Calculated properties

Compound	Case	Theory	Remark	Rh 3d5/2 core-level binding energy relative to EF (calibrated against one experimental peak) [eV]	Rh 3d5/2 binding energy shift relative to the substrate peak [eV]
bare Rh(111)	surface Rh atom (bonded to 9 Rh, and to N of the adsorbate; 0.3 Å above the adsorbate-free surface's top heavy atom; one of 2 alike) beside intact adsorbed Ta(NMe2)5, coverage 1.01 per nm²	PBEsol ΔSCF on r2SCAN+rVV10 geometries	its lab check passed, but had no case like this; at best metastable, as a reacted form is lower	307.04	-0.18